{"compound": "clean Ir(111) surface", "system": "band of the symmetric C-H stretch of CH3 bonded to Pt (2 modes per cell) at the reacting site after the step Pt(MeCp)Me3 → Pt(MeCp)Me2* + Me*, 1.0 nm² surface cell", "method": "rev-vdW-DF2", "remark": "not checked against measurements; other bonds also changed, which the equation doesn't show; the product may have lower forms", "out-of-plane IR intensity per cell [km/mol]": 21}
{"compound": "AlN(10-10), with one NH2 on each top Al and one H on each top N", "system": "band of the rock of NH2 bonded to Al (2 modes per cell) at the reacting site before the step N-H* + Hf(NEtMe)4 → N-Hf(NEtMe)3* + HNEtMe, 0.9 nm² cell", "method": "PBEsol", "remark": "not checked against measurements; less sure, as it couples to atoms that were held", "out-of-plane IR intensity per cell [km/mol]": 0.6}
{"compound": "(101)-oriented alpha-cristobalite SiO2 with 4.9 Q3 Si-OH surface sites per nm²", "system": "band of the rock of CH2 bonded to two C (mixed with the rock of CH3 bonded to C; one mode per cell) at the reacting site before the step O-Ru(EtCp)* + N2H4 → O-Ru(NHNH2)* + EtCpH (earlier: Ru(EtCp)(dmpd) binds at O-H and loses dmpd as Hdmpd; dmpd = 2,4-dimethylpentadienyl), 1.6 nm² surface cell", "method": "rev-vdW-DF2", "remark": "not checked against measurements", "out-of-plane IR intensity per cell [km/mol]": 2.0}
{"compound": "(OH + H)/GaAs(110) at full coverage (one OH atop each surface Ga, one H atop each surface As)", "system": "band of the rock of CH3 bonded to Si (mixed with the antisymmetric Si-C stretch of CH3 bonded to Si; the 2nd highest in wavenumber of 3 such; 2 modes per cell) at the reacting site after the step O-H* + SiMe3(NMe2) → O-SiMe3* + HNMe2, 1.4 nm² surface cell", "method": "r2SCAN+rVV10", "remark": "not checked against measurements; the product may have lower forms", "out-of-plane IR intensity per cell [km/mol]": 0.0}
{"compound": "dimerized Ge(100)-(2×1) slab with one Ge–SH and one Ge–H bond per dimer (all Ge–SH on the same side of the row)", "system": "band of the bend of SH bonded to Ge and Hf (the lower in wavenumber of 2 such; one mode per cell) at the reacting site after the step S-H* + HfCl4 → S-HfCl3* + HCl, 1.3 nm² surface cell", "method": "PBEsol", "remark": "not checked against measurements; the product may have lower forms", "out-of-plane IR intensity per cell [km/mol]": 0.1}
{"compound": "clean Ru(0001) surface", "system": "band of the skeletal bend at C bonded to O and Ru (mixed with the skeletal bend at Ru bonded to C and 9 Ru; 2 modes per cell) at the reacting site after the step Ni(CO)4 → Ni(CO)3* + CO*, 1.0 nm² surface cell", "method": "r2SCAN+rVV10", "remark": "not checked against measurements; the product may have lower forms", "out-of-plane IR intensity per cell [km/mol]": 0.0}
{"compound": "a-InGaZnO4 with 6.9 surface OH sites per nm²", "system": "band of the O-H stretch of hydrogen-bonded OH bonded to Ga and In (one mode per cell) at the reacting site before the step O-H* + WF6 → O-WF5* + HF, 1.2 nm² surface cell", "method": "r2SCAN+rVV10", "remark": "not checked against measurements; one small patch, and a learned potential made the glass", "out-of-plane IR intensity per cell [km/mol]": 9.2}
{"compound": "β-Si3N4(0001) with 6.0 NH2 and 6.0 NH per nm²", "system": "band of the antisymmetric N-H stretch of weakly hydrogen-bonded NH2 bonded to Si (one mode per cell) at the reacting site after the step Ru(chd)(CO)3 → Ru(chd)(CO)2* + CO (chd = 1,3-cyclohexadiene), 1.5 nm² cell", "method": "r2SCAN+rVV10", "remark": "not checked against measurements; the product may have lower forms", "out-of-plane IR intensity per cell [km/mol]": 14}
{"compound": "bare Mo(110)", "system": "band of the antisymmetric C-H stretch of CH3 bonded to C (the 3rd highest in wavenumber of 3 such; one mode per cell) at the reacting site after the step ZnEt2 → ZnEt* + Et*, 1.1 nm² cell", "method": "rev-vdW-DF2", "remark": "not checked against measurements; the product may have lower forms", "out-of-plane IR intensity per cell [km/mol]": 28}
{"compound": "aminated monoclinic HfO2(001), with 3.8 bridging NH2 and 3.8 bridging OH per nm²", "system": "band of the bend of NH bonded to three Hf (the higher in wavenumber of 2 such; one mode per cell) at the reacting site after the step N-H* + HfCl4 → N-HfCl3* + HCl, 1.1 nm² cell", "method": "r2SCAN+rVV10", "remark": "not checked against measurements; the product may have lower forms", "out-of-plane IR intensity per cell [km/mol]": 42}
{"compound": "clean Rh(111) surface", "system": "band of the antisymmetric deformation of CH3 bonded to two Rh (the lower in wavenumber of 2 such; one mode per cell) at the reacting site after the step OMe* → O* + CH3* (earlier: OMe is adsorbed alone), 1.0 nm² surface cell", "method": "r2SCAN+rVV10", "remark": "not checked against measurements; the product may have lower forms", "out-of-plane IR intensity per cell [km/mol]": 0.1}
{"compound": "otherwise H-passivated (111) surface of Si", "system": "band of the bend of SiH bonded to three Si (2 modes per cell) beside the reacting site before the step SiH2Cl2(g) → SiH2Cl* + Cl* (at two neighbouring top atoms (bare Si and bare Si)), 1.2 nm² surface cell", "method": "rev-vdW-DF2", "remark": "not checked against measurements", "out-of-plane IR intensity per cell [km/mol]": 0.0}
{"compound": "bare GaN(10-10) surface", "system": "band of the antisymmetric Si-C stretch of CH3 bonded to Si (mixed with the rock of CH3 bonded to Si; the lower in wavenumber of 2 such; one mode per cell) at the reacting site after the step SiMe3(NMe2) → SiMe3* + NMe2*, 1.0 nm² surface cell", "method": "PBEsol", "remark": "not checked against measurements; the product may have lower forms; rough, from few k-points", "per-cell infrared absorption intensity summed over x and y in the surface plane [km/mol]": 19}
{"compound": "zinc-blende ZnS(110), with one H2S for each top Zn, a third of them split into SH and H", "system": "band of the S-H stretch of weakly hydrogen-bonded SH2 bonded to Zn (the higher in wavenumber of 2 such; one mode per cell) at the reacting site before the step S-H* + MoO2Cl2 → S-MoO2Cl* + HCl, 1.2 nm² cell", "method": "r2SCAN+rVV10", "remark": "not checked against measurements", "out-of-plane IR intensity per cell [km/mol]": 23}
{"compound": "bare (-111) surface of monoclinic ZrO2", "system": "band of the symmetric N-C stretch of CH3 bonded to N (one mode per cell) at the reacting site after the step SiMe3(NMe2) → SiMe3* + NMe2*, 1.3 nm² surface cell", "method": "PBEsol", "remark": "not checked against measurements; the product may have lower forms", "out-of-plane IR intensity per cell [km/mol]": 13}
{"compound": "hydroxylated α-Al2O3(1-102), with 4.1 terminal OH and 4.1 bridging OH per nm²", "system": "band of the O-H stretch of OH bonded to Al (one mode per cell) at the reacting site after the step O-H* + HfCl4 → O-HfCl3* + HCl, 1.2 nm² cell", "method": "rev-vdW-DF2", "remark": "not checked against measurements; the product may have lower forms", "out-of-plane IR intensity per cell [km/mol]": 13}
{"compound": "hydroxylated hexagonal La2O3(0001), with 10.0 OH per nm²", "system": "band of the antisymmetric Si-C stretch of CH3 bonded to Si (mixed with the rock of CH3 bonded to Si; 2 modes per cell) at the reacting site after the step O-H* + SiMe3(NMe2) → O-SiMe3* + HNMe2, 1.2 nm² cell", "method": "PBEsol", "remark": "not checked against measurements; one of several forms of this termination; the product may have lower forms; rough, from few k-points", "per-cell infrared absorption intensity summed over x and y in the surface plane [km/mol]": 4.4}
{"compound": "4H-SiC(0001), with one OH on each top Si atom", "system": "band of the bend of OH bonded to Si (mixed with the Si-O stretch of OH bonded to Si; motion of the slab's own bonds; 7 modes per cell) at the reacting site after the step O-H* + HfCl4 → O-HfCl3* + HCl, 1.0 nm² cell", "method": "PBEsol", "remark": "not checked against measurements; an idealized termination; the product may have lower forms; rough, from few k-points", "per-cell infrared absorption intensity summed over x and y in the surface plane [km/mol]": 700}